Computed values

We ran LAK on r2SCAN geometries on an O atom (bonded to 2 In and 1 Ga; 2.81 Å from the defect) at an O vacancy (charge 0; the missing O was bonded to 2 In and 2 Ga; nearest metals In at 1.8 Å, Ga at 2.1 Å, Ga at 2.1 Å, In at 2.6 Å and Ga at 3.3 Å) in amorphous oxide of In and Ga in the atomic ratio 1:2 (remark: such values missed their lab check; a learned potential made the glass) and found that its quadrupole coupling C_Q of ¹⁷O is 4.13 MHz.